[r²SCAN] Y5ScAu6 (Immm): DOS at the Fermi level (SOC included) = 0.50 per eV per atom
[r²SCAN] CaAgIn (Imm2, No. 44): density of states at the Fermi energy = 0.48 per eV per atom
[r2SCAN+rVV10] Y3SbS (Cmcm): density of states at the Fermi energy = 0.52 per eV per atom
[r²SCAN] Na2Ti2Bi2O (I4/mmm, No. 139): total magnetic moment per atom = 0.00 μ_B/atom
[r²SCAN] CrFeAl4 (P4/mmm, No. 123): Cr 3d partial density of states at the Fermi level per eV per Cr atom = 0.20, Fe 3d partial density of states at the Fermi level per eV per Fe atom = 0.059, Al 3p partial density of states at the Fermi level per eV per Al atom = 0.058
[r2SCAN+rVV10] bismuth antimonide (R3m, No. 160): plasma frequency ωp = 0.40 eV, rms band velocity at the Fermi level = 3.56 ×10⁵ m/s, lowest free-carrier plasma energy = 0.37 eV, Drude plasma energy (maximum over directions) = 0.46 eV, ρλ product along the best axis = 884 ×10⁻¹⁶ Ω m²
[r²SCAN] Cs4NaAg3F12 (I4/mmm, No. 139): electron mass m* in the basal (ab) plane = 5.3 m_0, effective electron mass in the c direction = 0.60 m_0
[r²SCAN] Sr2YVO6 (C2/m, No. 12): Y 4d electron count per atom (filled states) = 1.3, centroid of the occupied Y 4d PDOS (E_VBM = 0) = -2.44 eV, V 3d electron count per atom (filled states) = 2.8, centroid of the occupied V 3d PDOS (E_VBM = 0) = -3.49 eV, O 2p electron count per atom (filled states) = 5.0, centroid of the occupied O 2p PDOS (E_VBM = 0) = -1.85 eV